Calculated properties

Crystal & System & Method & Remark & Result \\
\hline
CF3COOH adsorbed on diamond(100)-(2×1), with one H on each dimer atom & coverage 0.99 per nm², intact & r²SCAN+rVV10 & not checked against measurements & adsorption energy (negative if bound) -0.36 eV \\
reaction MoCp(CO)2(NO)* + O* → Mo(CO)2(NO)* + cyclo[CH(O)CHCHCHCH]* on Mo(110) & - & optB88-vdW//rev-vdW-DF2 & this method puts whole depositions too far uphill & reaction energy (each species adsorbed separately) 1.96 eV \\